DFT results

- KCu2AuF8 (C2/m), bands: pbesol: constrained RPA (on PBEsol's bands without spin) cRPA Hubbard U for the frontier d bands 2.7 eV, frontier d-band interaction-to-bandwidth ratio U/W (cRPA) 2.01, energy needed to transfer an electron from one ion to another, normalized by its orbitals' broadening from hopping 1.90
- K2Cu3Cl2F6 (R-3m), bands: r2scan: constrained RPA (on r2SCAN's bands without spin) cRPA Hubbard U for the frontier d bands 4.3 eV, J_H (cRPA, frontier d bands) 0.47 eV, frontier d-band interaction-to-bandwidth ratio U/W (cRPA) 4.78, energy needed to transfer an electron from one ion to another, normalized by its orbitals' broadening from hopping 3.72
- NaCr2O4 (Cmcm): constrained RPA (on PBEsol's bands without spin) cRPA Hubbard U for the frontier d bands 3.0 eV, J_H (cRPA, frontier d bands) 0.42 eV, frontier d-band interaction-to-bandwidth ratio U/W (cRPA) 1.35
- SrFeO4 (I41/a), bands: r2scan: constrained RPA (on r2SCAN's bands without spin) cRPA Hubbard U for the frontier d bands 3.2 eV, J_H (cRPA, frontier d bands) 0.29 eV, frontier d-band interaction-to-bandwidth ratio U/W (cRPA) 4.14, energy needed to transfer an electron from one ion to another, normalized by its orbitals' broadening from hopping 4.95